Calculated properties

- HfZrO4 [Pc], F on O's site next to La on Zr's site, polar orthorhombic phase, Hf and Zr in alternate (001) planes, charge -1, spin 1/2, on the O site with 1 Hf and 2 Zr at a mean 2.11 Å, about C1 symmetry, nucleus: F with 1 Zr at 2.17 Å, 1 Hf at 2.18 Å and 1 La at 2.45 Å, part of the defect, 2.17 Å from the atom with the most spin: DD-PBE0 on HSE06 geometries (remark: this charge is never the stable one) Fermi contact hyperfine constant for ¹⁹F -4.82 MHz, ¹⁹F axial hyperfine parameter (A∥ − a_iso)/2 10.6 MHz, Voronoi spin population of the atom 0.021 electrons
- α-cristobalite SiO2(101) with 4.9 single silanols per nm², band of the bend of OH bonded to Si (the highest in wavenumber of 3 such; one mode per cell) at the reacting site before the step Mg-O-H* + HfCl4 → Mg-O-HfCl3* + HCl (earlier: MgCp2 binds at O-H and loses Cp as CpH, then H2O replaces the grafted group's Cp with OH, releasing CpH), 1.6 nm² cell: r2SCAN+rVV10 (remark: other bonds also changed, which the equation doesn't show) relative contribution of the named vibration to the band 70 %